HSE run on Ca2MgO3 (P-3m1) finished: unit cell dimension a = 3.258 Å, c = 7.996 Å, theoretical density = 3.444 g/cm³, avg. NN distance r_NN = 2.284 Å, minimum distance between any two atoms = 2.217 Å
HSE run on BeZnTe2 (I-42d) finished: unit cell dimension a = 5.905 Å, c = 11.67 Å, theoretical density = 5.380 g/cm³, avg. NN distance r_NN = 2.501 Å, minimum distance between any two atoms = 2.451 Å
GGA-PBEsol run on Pt3Ni2Al (Cmmm) finished: unit cell dimension a = 3.857 Å, cell length b = 11.59 Å, c = 7.095 Å, theoretical density = 15.28 g/cm³, avg. NN distance r_NN = 2.589 Å, minimum distance between any two atoms = 2.573 Å
r²SCAN run on Ni3CuAl4 (Pmmm), Co atom occupying a Cu lattice site, sublattice concentration 1/4 finished: unit cell dimension a = 2.869 Å, cell length b = 4.075 Å, c = 8.148 Å, average bond length at the dopant site (14 nearest neighbors) = 2.642 Å, atomic volume change ΔΩ/Ω_0 = -0.764 %
r²SCAN run on Sr3GaSb3 (P2_1/c), Si atom occupying a Ga lattice site (site 1 of 2), sublattice concentration 1/8 finished: unit cell dimension a = 11.81 Å, cell length b = 14.57 Å, c = 13.57 Å, average bond length at the dopant site (4 nearest neighbors) = 2.700 Å, atomic volume change ΔΩ/Ω_0 = -0.164 %
r2SCAN+D3(BJ) run on O1-NiO2 (P-3m1), Cd substituting for Ni, 5.56% Cd finished: unit cell dimension a = 2.802 Å, c = 4.382 Å, average bond length at the dopant site (6 nearest neighbors) = 2.093 Å, atomic volume change ΔΩ/Ω_0 = 1.800 %
r²SCAN run on Al3B2As5 (I-4m2) finished: unit cell dimension a = 3.727 Å, c = 27.32 Å
r²SCAN run on ordered MgIn0.5Ga0.5 (P4/mmm), Zn atom occupying an In lattice site, Zn doping level: 8.33% (remark: doubtful: the k-mesh, or the interpolation on it, may be too coarse) finished: unit cell dimension a = 3.136 Å, c = 8.321 Å, average bond length at the dopant site (12 nearest neighbors) = 3.103 Å, atomic volume change ΔΩ/Ω_0 = -0.891 %